First-principles data

compound & symmetry & case & method & E_f [eV] \\
\hline
intermetallic Mo2RhPt & P4/mmm, No. 123 & neutral Pt on the Rh site, 32-atom cell, from the pure elements & r²SCAN+rVV10+SOC & -0.08 \\
BaPdP (barium palladium phosphide) & P213, No. 198 & neutral interstitial P, 24-atom cell, from the pure elements & PET-OMAD-S (machine-learned potential) & 1.21 \\
Rb2NbSeCl5 & I4mm, No. 107 & neutral Rb-site vacancy, 36-atom cell, from the pure elements & PBEsol & 4.41 \\
InB4N4P & R3m & neutral N-on-P antisite, 40-atom cell, from the pure elements & r2SCAN & -1.46 \\